Calculated properties

* amorphous La0.49Ti0.23Zr0.16Sc0.12O1.7: r2SCAN+rVV10 (remark: a learned potential made the glass) isochoric specific heat capacity from harmonic phonons at 500 K 0.486 J g⁻¹ K⁻¹, isochoric specific heat capacity from harmonic phonons at 600 K 0.499 J g⁻¹ K⁻¹
* amorphous Zr0.36La0.26Si0.26Hf0.12O1.87: r2SCAN+rVV10 (remark: a learned potential made the glass) isochoric specific heat capacity from harmonic phonons at 100 K 0.173 J g⁻¹ K⁻¹, isochoric specific heat capacity from harmonic phonons at 150 K 0.258 J g⁻¹ K⁻¹, isochoric specific heat capacity from harmonic phonons at 200 K 0.324 J g⁻¹ K⁻¹, isochoric specific heat capacity from harmonic phonons at 250 K 0.374 J g⁻¹ K⁻¹, isochoric specific heat capacity from harmonic phonons at 300 K 0.411 J g⁻¹ K⁻¹, isochoric specific heat capacity from harmonic phonons at 400 K 0.461 J g⁻¹ K⁻¹
* amorphous Hf31Si25Al22Y22 oxide: r2SCAN+rVV10 (remark: a learned potential made the glass) isochoric specific heat capacity from harmonic phonons at 100 K 0.161 J g⁻¹ K⁻¹, isochoric specific heat capacity from harmonic phonons at 150 K 0.248 J g⁻¹ K⁻¹, isochoric specific heat capacity from harmonic phonons at 200 K 0.318 J g⁻¹ K⁻¹, isochoric specific heat capacity from harmonic phonons at 250 K 0.373 J g⁻¹ K⁻¹, isochoric specific heat capacity from harmonic phonons at 300 K 0.416 J g⁻¹ K⁻¹, isochoric specific heat capacity from harmonic phonons at 400 K 0.474 J g⁻¹ K⁻¹
* amorphous silicon calcium oxynitride (Ca/(Si+Ca) = 0.14, N/(N+O) = 0.59): r2SCAN+rVV10 (remark: a learned potential made the glass) isochoric specific heat capacity from harmonic phonons at 500 K 0.937 J g⁻¹ K⁻¹, isochoric specific heat capacity from harmonic phonons at 600 K 1.00 J g⁻¹ K⁻¹
* amorphous S0.73As0.17Ag0.1: r2SCAN+rVV10 (remark: a learned potential made the glass) isochoric specific heat capacity from harmonic phonons at 100 K 0.302 J g⁻¹ K⁻¹, isochoric specific heat capacity from harmonic phonons at 150 K 0.381 J g⁻¹ K⁻¹, isochoric specific heat capacity from harmonic phonons at 200 K 0.429 J g⁻¹ K⁻¹, isochoric specific heat capacity from harmonic phonons at 250 K 0.459 J g⁻¹ K⁻¹, isochoric specific heat capacity from harmonic phonons at 300 K 0.478 J g⁻¹ K⁻¹, isochoric specific heat capacity from harmonic phonons at 400 K 0.499 J g⁻¹ K⁻¹
* amorphous Si0.93Ti0.07Ox: r2SCAN+rVV10 (remark: a learned potential made the glass; the cells have voids) isochoric specific heat capacity from harmonic phonons at 100 K 0.260 J g⁻¹ K⁻¹, isochoric specific heat capacity from harmonic phonons at 150 K 0.408 J g⁻¹ K⁻¹, isochoric specific heat capacity from harmonic phonons at 200 K 0.532 J g⁻¹ K⁻¹, isochoric specific heat capacity from harmonic phonons at 250 K 0.637 J g⁻¹ K⁻¹, isochoric specific heat capacity from harmonic phonons at 300 K 0.726 J g⁻¹ K⁻¹, isochoric specific heat capacity from harmonic phonons at 400 K 0.861 J g⁻¹ K⁻¹
* amorphous Ge28Sb19Te28Se25: r2SCAN+rVV10 (remark: a learned potential made the glass) isochoric specific heat capacity from harmonic phonons at 100 K 0.194 J g⁻¹ K⁻¹, isochoric specific heat capacity from harmonic phonons at 150 K 0.222 J g⁻¹ K⁻¹, isochoric specific heat capacity from harmonic phonons at 200 K 0.234 J g⁻¹ K⁻¹, isochoric specific heat capacity from harmonic phonons at 250 K 0.240 J g⁻¹ K⁻¹, isochoric specific heat capacity from harmonic phonons at 300 K 0.244 J g⁻¹ K⁻¹, isochoric specific heat capacity from harmonic phonons at 400 K 0.247 J g⁻¹ K⁻¹
* amorphous hafnium aluminum oxynitride (Al/(Hf+Al) = 0.27, N/(N+O) = 0.4): r2SCAN+rVV10 (remark: a learned potential made the glass) isochoric specific heat capacity from harmonic phonons at 100 K 0.117 J g⁻¹ K⁻¹, isochoric specific heat capacity from harmonic phonons at 150 K 0.174 J g⁻¹ K⁻¹, isochoric specific heat capacity from harmonic phonons at 200 K 0.222 J g⁻¹ K⁻¹, isochoric specific heat capacity from harmonic phonons at 250 K 0.259 J g⁻¹ K⁻¹, isochoric specific heat capacity from harmonic phonons at 300 K 0.287 J g⁻¹ K⁻¹, isochoric specific heat capacity from harmonic phonons at 400 K 0.324 J g⁻¹ K⁻¹